Calculated properties

pristine (0001) facet of α-phase Al₂O₃, O atom (bonded to C, and to Al of the surface; O-C 1.17 Å, O-surface Al 2.05 Å; one of 2 alike) of intact adsorbed dicobalt hexacarbonyl tert-butylacetylene, coverage 0.73 per nm²; r2SCAN on r2SCAN+rVV10 geometries (remark: a bond of the surface opens); Bader charge of O (ground state): -1.26 e; range of the initial-state O 1s shifts over the like atoms (highest less lowest): 0.08 eV
α-cristobalite SiO₂(101) surface with 4.9 single silanol groups per nm², O atom (in C4H10AlO3; bonded to O and C) of the adsorbed product of the step O-AlEt2* + O3 → O-AlEt(OOOEt)* (earlier: AlEt3 monomer binds at O-H and loses Et as C2H6), coverage 0.61 per nm²; r2SCAN on r2SCAN+rVV10 geometries (remark: the product may have lower forms); Bader charge of O (ground state): -0.56 e; Bader charge of O (with the core hole, counting its charge): -0.31 e; adsorbate's gain of Bader electrons with the core hole (which overstates the charge transfer): 0.10
hydroxylated hexagonal La2O3(0001), with 10.0 OH per nm², surface O atom (bonded to H and 2 La, and to Al of the adsorbate; donating an H bond to O; 0.2 Å above the adsorbate-free surface's top heavy atom) beside the adsorbed product of the step O-H* + AlMe2Cl → O-AlMeCl* + CH4, coverage 0.83 per nm²; r2SCAN on r2SCAN+rVV10 geometries (remark: one of several forms of this termination; the surface is metastable, as it has a lower form; the product may have lower forms; a little less sure, as it converged slowly); Bader charge of O (with the core hole, counting its charge): -0.94 e
bare Mo(110) surface, O atom (bonded to W, and to 3 Mo of the surface) of intact adsorbed WOCl4, coverage 0.89 per nm²; r2SCAN on r2SCAN+rVV10 geometries (remark: partly dissociated, with a bond stretched by over 18%; at best metastable, as a reacted form is lower); Bader charge of O (ground state): -1.14 e; Bader charge of O (with the core hole, counting its charge): -0.78 e; adsorbate's gain of Bader electrons with the core hole (which overstates the charge transfer): 0.75
monoclinic O₂Zr (P2₁/c, #14), Cl-for-O substitution adjacent to a Ga-for-Zr substitution, charge -2, on the O site with 3 Zr at 2.05 to 2.16 Å; r2SCAN meta-GGA; Bader charge of O (one atom 2.2 Å from the defect's centre): -1.30 e; Bader charge of O (one atom 2.5 Å from the defect's centre): -1.32 e; Bader charge of Zr (one atom 2.6 Å from the defect's centre): 2.54 e; Bader charge of O (one atom 2.9 Å from the defect's centre): -1.35 e; Bader charge of O (one atom 3.0 Å from the defect's centre): -1.31 e; Bader charge of O (one atom 3.1 Å from the defect's centre): -1.25 e
bixbyite In₂O₃, Mo-for-In substitution adjacent to a Zn-for-In substitution, charge +2, on the In site with 6 O at 2.13 to 2.23 Å; r2SCAN meta-GGA; Bader charge of O (one atom 3.9 Å from the defect's centre): -1.26 e; Bader charge of In (one atom 4.3 Å from the defect's centre): 1.94 e; Bader charge of In (one atom 4.9 Å from the defect's centre): 1.94 e
ordered Hf₀.₅Zr₀.₅O₂ (Pc, #7), La-for-Zr substitution adjacent to an O-site vacancy, polar orthorhombic phase, Hf and Zr in alternate (001) planes, charge -1, on the O site with 2 Zr at 2.04 to 2.16 Å and 1 Hf at 2.13 Å; r2SCAN meta-GGA (remark: the vacancy's electrons may be shared out unevenly); Bader charge of O (one atom 2.4 Å from the defect's centre): -1.31 e; Bader charge of O (mean over 2 atoms 2.6 Å from the defect's centre): -1.35 e; Bader charge of O (one atom 2.7 Å from the defect's centre): -1.31 e; Bader charge of Zr (one atom 2.8 Å from the defect's centre): 2.20 e; Bader charge of Hf (one atom 2.8 Å from the defect's centre): 2.15 e; Bader charge of O (mean over 2 atoms 2.9 Å from the defect's centre): -1.34 e
am-Ta₂O₅ with a surface OH concentration of 4.7 per nm², O atom (bonded to Mo, and to Ta of the surface) of intact adsorbed MoO2Cl2, coverage 0.79 per nm²; r2SCAN on r2SCAN+rVV10 geometries (remark: one small patch, and a learned potential made the glass; the surface is metastable, as it has a lower form); Bader charge of O (ground state): -0.95 e; Bader charge of O (with the core hole, counting its charge): -0.65 e; adsorbate's gain of Bader electrons with the core hole (which overstates the charge transfer): 0.31
monoclinic HfO2 (P21/c), C on O's site next to Sr on Hf's site, charge -2, on the O site with 3 Hf at 2.04 to 2.14 Å; r2SCAN meta-GGA; Bader charge of O (mean over 2 atoms 3.0 Å from the defect's centre): -1.33 e; Bader charge of O (mean over 2 atoms 3.1 Å from the defect's centre): -1.34 e; Bader charge of Hf (one atom 3.4 Å from the defect's centre): 2.58 e; Bader charge of O (one atom 3.5 Å from the defect's centre): -1.36 e; Bader charge of O (mean over 2 atoms 3.9 Å from the defect's centre): -1.35 e
bare GaN(10-10), O atom (bonded to O, and to N of the surface) of intact adsorbed O3, coverage 1.01 per nm²; r2SCAN on r2SCAN+rVV10 geometries (remark: at best metastable, as a reacted form is lower; less sure, as electrons probably drifted into a level that the hole pulls down); Bader charge of O (with the core hole, counting its charge): -0.17 e; adsorbate's gain of Bader electrons with the core hole (which overstates the charge transfer): 0.54
HfSiO4 (I41/amd), Bi on Hf's site, charge -1, atom: O with 1 Si at 1.60 Å, 1 Hf at 2.15 Å and 1 Bi at 2.28 Å, 2.3 Å from the defect; r2SCAN meta-GGA; Bader charge of O (ground state): -1.48 e; change in the Bader charge of O (from the perfect crystal): 0.00 e
rhombohedral AlLaO₃ (R-3c, #167), Hf-for-Al substitution adjacent to a N-for-O substitution, charge 0; r2SCAN meta-GGA; Bader charge of O (mean over 4 atoms 2.3 Å from the defect's centre): -1.46 e; Bader charge of La (one atom 2.8 Å from the defect's centre): 2.10 e; Bader charge of Al (one atom 2.8 Å from the defect's centre): 2.50 e; Bader charge of La (mean over 2 atoms 2.9 Å from the defect's centre): 2.12 e; Bader charge of La (one atom 3.0 Å from the defect's centre): 2.13 e; Bader charge of O (one atom 3.1 Å from the defect's centre): -1.47 e